Within vdW-DF-cx, SnTa3Se6Te2 (P3m1) (at 4.5 GPa) is found to have an average DOS within approximately ±0.4 eV of the Fermi level of 0.534 states/eV per atom.

When unstrained HfO2 (phase not stated) is measured, the smallest direct gap is 5.9 eV. Within DD-RSH-CAM, hafnium(IV) oxide (Pbcn) (uniaxial strain ∥ [001]: +1.5%) is found to have a calculated minimum direct band gap of 7.516 eV.

Within GGA-PBEsol, K3NaAg2SbBi (Imm2) is found to have a formation energy of -0.32 eV per atom.

RhPtAgAl (F-43m) was studied in PBEsol+DMFT, where its largest paramagnetic-state d-shell local moment at long times equals 0.110 Bohr magnetons, its largest instantaneous d-electron local moment equals 1.175 Bohr magnetons and its quasiparticle mass enhancement equals 1.117.